Calculations on WNb2VO8 (Pmmm) with PBE yield a total magnetic moment per atom of 0.19 μB/atom. Calculations on the (110) surface of GeCo (Pm-3m) (10.4 Å film) with PBE yield a total magnetic moment per atom of 0.33 μB/atom.